DFT results

* low-density amorphous InGaZnO4 (5.53 g/cm³), O atom (bonded to 2 Ga and 1 Zn; 2.86 Å from the defect) at an O vacancy holding one H (charge +1; as H on metal; the missing O was bonded to 1 Ga and 2 Zn; nearest metals Ga at 1.7 Å, Zn at 1.8 Å, Zn at 2.4 Å, Zn at 3.3 Å and Zn at 3.4 Å): DFT-r2SCAN (remark: not checked against measurements; a learned potential made the glass; without the cell's charged background, about 0.2 eV higher per unit of positive charge; with the core hole its sign may differ) O 1s binding energy shift in the initial-state approximation, relative to the O mean in the pristine film 0.58 eV, O 1s binding energy shift in the initial-state approximation, relative to the same atom without the defect 0.15 eV
* amorphous phase of In-Ga-Zn-O with 1:3:2 cation stoichiometry, O atom (neighbours Ga at 1.88 Å (which has 5 O), Ga at 2.10 Å (5 O), In at 2.27 Å (6 O), In at 2.36 Å (4 O); 1.99 Å from the defect) at an O vacancy holding one H (charge -1; as H on metal; the missing O was bonded to 1 In, 1 Ga and 2 Zn; nearest metals Ga at 1.5 Å, Zn at 1.9 Å, Zn at 2.6 Å, In at 2.7 Å and Ga at 3.6 Å): DFT-r2SCAN (remark: not checked against measurements; a learned potential made the glass; it may ionize in a larger cell; metals trap two of the electrons, and in HSE06 such forms are almost never as stable as charge +1; without the cell's charged background, about 0.2 eV higher per unit of positive charge; with the core hole its sign may differ) O 1s binding energy shift in the initial-state approximation, relative to the O mean in the pristine film -0.61 eV, O 1s binding energy shift in the initial-state approximation, relative to the same atom without the defect -0.99 eV
* amorphous Ga2O3, O atom (of a hydroxyl; neighbours Ga at 1.84 Å (which has 4 O), Ga at 1.87 Å (5 O); H at 1.006 Å; 1.01 Å from the defect) at interstitial H (charge +1; as a hydroxyl; nearest metals Ga at 2.3 Å, Ga at 2.4 Å, Ga at 2.4 Å, Ga at 2.8 Å and Ga at 3.0 Å): DFT-r2SCAN (remark: not checked against measurements; a learned potential made the glass; without the cell's charged background, about 0.2 eV higher per unit of positive charge; with the core hole its sign may differ) O 1s binding energy shift in the initial-state approximation, relative to the O mean in the pristine film 0.80 eV, O 1s binding energy shift in the initial-state approximation, relative to the same atom without the defect 1.78 eV
* amorphous phase of In-Ga-Zn-O with 1:3:6 cation stoichiometry, O atom (bonded to 1 Ga and 3 Zn; 3.03 Å from the defect) at an O vacancy (charge +2; the missing O was bonded to 1 Ga and 3 Zn; nearest metals Zn at 2.0 Å, Zn at 2.5 Å, Zn at 2.7 Å, Ga at 2.8 Å and Ga at 3.1 Å): DFT-r2SCAN (remark: not checked against measurements; a learned potential made the glass; includes a lasting rearrangement of the glass; without the cell's charged background, about 0.2 eV higher per unit of positive charge; with the core hole its sign may differ) O 1s binding energy shift in the initial-state approximation, relative to the O mean in the pristine film 0.60 eV, O 1s binding energy shift in the initial-state approximation, relative to the same atom without the defect 0.31 eV
* amorphous phase of In-Ga-Zn-O with 2:1:1 cation stoichiometry, O atom (bonded to 1 In and 2 Ga; 3.89 Å from the defect) at an O vacancy (charge +2; the missing O was bonded to 2 Ga and 1 Zn; nearest metals Zn at 2.0 Å, Ga at 2.2 Å, Ga at 2.3 Å, Ga at 2.5 Å and Ga at 3.3 Å): DFT-r2SCAN (remark: not checked against measurements; a learned potential made the glass; without the cell's charged background, about 0.2 eV higher per unit of positive charge; with the core hole its sign may differ) O 1s binding energy shift in the initial-state approximation, relative to the O mean in the pristine film -0.38 eV, O 1s binding energy shift in the initial-state approximation, relative to the same atom without the defect 0.07 eV
* amorphous In-Ga-O with In:Ga = 3:1, O atom (of a hydroxyl; neighbours In at 2.17 Å (which has 5 O), In at 2.32 Å (6 O), In at 2.37 Å (6 O); H at 0.978 Å; 0.98 Å from the defect) at interstitial H (charge -1; as a hydroxyl; nearest metals In at 2.6 Å, In at 2.7 Å, In at 2.8 Å, In at 2.9 Å and In at 3.1 Å): DFT-r2SCAN (remark: not checked against measurements; a learned potential made the glass; it may ionize in a larger cell; metals trap two of the electrons, and in HSE06 such forms are almost never as stable as charge +1; without the cell's charged background, about 0.2 eV higher per unit of positive charge; with the core hole its sign may differ) O 1s binding energy shift in the initial-state approximation, relative to the O mean in the pristine film 1.10 eV, O 1s binding energy shift in the initial-state approximation, relative to the same atom without the defect 0.92 eV
* amorphous Ga-Zn oxide (Ga:Zn = 1:5), O atom (bonded to 4 Zn; 3.63 Å from the defect) at interstitial H (charge +1; as a hydroxyl; nearest metals Zn at 2.6 Å, Zn at 2.7 Å, Zn at 2.8 Å, Zn at 3.0 Å and Zn at 3.0 Å): DFT-r2SCAN (remark: not checked against measurements; a learned potential made the glass; includes a lasting rearrangement of the glass; without the cell's charged background, about 0.2 eV higher per unit of positive charge; with the core hole its sign may differ) O 1s binding energy shift in the initial-state approximation, relative to the O mean in the pristine film 0.09 eV, O 1s binding energy shift in the initial-state approximation, relative to the same atom without the defect 0.02 eV
* amorphous In-Ga-O with In:Ga = 1:5, O atom (bonded to 1 In and 2 Ga; 3.42 Å from the defect) at interstitial H (charge -1; as H on metal; nearest metals Ga at 1.6 Å, Ga at 2.6 Å, Ga at 3.1 Å, Ga at 3.2 Å and Ga at 3.3 Å): DFT-r2SCAN (remark: not checked against measurements; a learned potential made the glass; usually not the lowest form at this charge; without the cell's charged background, about 0.2 eV higher per unit of positive charge; with the core hole its sign may differ) O 1s binding energy shift in the initial-state approximation, relative to the O mean in the pristine film 0.24 eV, O 1s binding energy shift in the initial-state approximation, relative to the same atom without the defect -0.08 eV
* amorphous In-Zn-O with In:Zn = 5:1, O atom (bonded to 3 In and 1 Zn; 2.60 Å from the defect) at an O vacancy holding two H (charge 0; as two H on metals; the missing O was bonded to 4 In and 1 Zn; nearest metals Zn at 1.7 Å, In at 2.4 Å, In at 2.6 Å, In at 2.7 Å and In at 2.7 Å): DFT-r2SCAN (remark: not checked against measurements; a learned potential made the glass; with the core hole its sign may differ) O 1s binding energy shift in the initial-state approximation, relative to the O mean in the pristine film -0.02 eV, O 1s binding energy shift in the initial-state approximation, relative to the same atom without the defect 0.09 eV
* amorphous phase of In-Ga-Zn-O with 3:1:1 cation stoichiometry, O atom (bonded to 3 In; 3.76 Å from the defect) at interstitial H (charge +1; as a hydroxyl; nearest metals In at 2.6 Å, In at 2.7 Å, Zn at 2.9 Å, In at 2.9 Å and In at 3.1 Å): DFT-r2SCAN (remark: not checked against measurements; a learned potential made the glass; without the cell's charged background, about 0.2 eV higher per unit of positive charge; with the core hole its sign may differ) O 1s binding energy shift in the initial-state approximation, relative to the O mean in the pristine film -0.14 eV, O 1s binding energy shift in the initial-state approximation, relative to the same atom without the defect -0.02 eV
* amorphous phase of In-Ga-Zn-O with 1:1:2 cation stoichiometry, O atom (of a hydroxyl; neighbours Zn at 2.10 Å (which has 4 O), In at 2.18 Å (6 O), In at 2.35 Å (5 O); H at 0.996 Å; 1.0 Å from the defect) at interstitial H (charge +1; as a hydroxyl; nearest metals Zn at 2.2 Å, Zn at 2.5 Å, In at 2.6 Å, In at 2.8 Å and In at 2.8 Å): DFT-r2SCAN (remark: not checked against measurements; a learned potential made the glass; without the cell's charged background, about 0.2 eV higher per unit of positive charge; with the core hole its sign may differ) O 1s binding energy shift in the initial-state approximation, relative to the O mean in the pristine film 0.70 eV, O 1s binding energy shift in the initial-state approximation, relative to the same atom without the defect 1.23 eV
* amorphous In2O3, O atom (bonded to 4 In; 2.58 Å from the defect) at an O vacancy holding two H (charge 0; as two H on metals; the missing O was bonded to 4 In; nearest metals In at 2.0 Å, In at 2.2 Å, In at 2.3 Å, In at 2.6 Å and In at 3.7 Å): DFT-r2SCAN (remark: not checked against measurements; a learned potential made the glass; with the core hole its sign may differ) O 1s binding energy shift in the initial-state approximation, relative to the O mean in the pristine film -0.05 eV, O 1s binding energy shift in the initial-state approximation, relative to the same atom without the defect -0.05 eV